Simulation summary

HgSn10As30 [R-3m] was studied in r2SCAN+rVV10, where its magnetic moment per atom equals 0.00 μ_B/atom.